Computed values

Formula, Space group, System, measured, Theory, Remark, Result
Pb4Hf9N6, R-3m, -, -, DFT-r2SCAN, -, volume 16 Å³/atom
Pd8Zn2Se, P4/mmm, -, -, DFT-r2SCAN, -, formation energy -0.3 eV/atom
tin(IV) selenide (SnSe₂), No. 122, -, "SnSe2 (P-3m1): cohesive energy 3.03 eV per atom (heats of formation); SnSe2 (trigonal, P-3m1): density 6.01 g/cm³", r²SCAN+rVV10, -, density 4.99 g/cm³; energy above competing phases 65 meV/atom; cohesive energy 3.31 eV/atom
LaPd2Ga3, P6/mmm, (21-30) surface, -, DFT-PBEsol, -, surface energy 1.3 J/m2
TaPdBaKO₆, No. 160, -, -, r²SCAN+rVV10, -, formation energy -2.3 eV/atom
Lu5Si9N17, P-42m, -, -, DFT-r2SCAN, -, volume 12 Å³/atom
Ti2GeSi, Pmn21, -, -, DFT-r2SCAN, -, formation energy -0.7 eV/atom
CsKGe2, P23, -, -, DFT-r2SCAN, -, volume 37 Å³/atom
LiSiB₆, No. 64, -, -, DFT-r2SCAN, -, theoretical band gap 1.9 eV
TaErCa₂O₆, No. 14, -, -, DFT-r2SCAN, without LO-TO splitting, highest zone-center phonon frequency 796 cm-1
Sn₃Ag₅Sr₂(021) surface, No. 72, -, -, DFT-r2SCAN, -, work function 3.8 eV
Pt₆La₄CaNaAs₆, No. 148, -, -, DFT-r2SCAN, -, net magnetic moment 0.0 μB/atom
Nd₃LiSiS₇(202̄1) surface, No. 173, -, -, DFT-r2SCAN, -, surface energy 0.7 J/m2
Ca₂SrB₁₂O₂₁, No. 31, -, -, DFT-r2SCAN, -, bulk modulus 148 GPa
Ta₃Sn₃Al₄S₂₀, No. 1, -, -, DFT-r2SCAN, -, net magnetic moment 0.0 μB/atom
Co₃FeCe₄Si₄, No. 111, -, -, DFT-r2SCAN, -, density 6.75 g/cm³; energy above competing phases 7 meV/atom; cohesive energy 5.06 eV/atom; states at Fermi level 0.83 per eV per atom